Computed values

| Crystal | Space group | Case | Theory | Remark | Result |
|---|---|---|---|---|---|
| ZnAl4Sb4S | R3m | - | DFT (LDA) | - | calculated electronic band gap 0.4 eV |
| Au2GeTe3 | Imm2 | - | DFT-HSE06 | - | calculated electronic band gap 0.0 eV |
| C9H5N | P-1 | at 1.5 gigapascals | rVV10 | doubtful | electron effective mass m* 2.64 m₀ |
| AuSnBi | P3m1 | - | DFT-HSE06 | - | calculated electronic band gap 0.0 eV |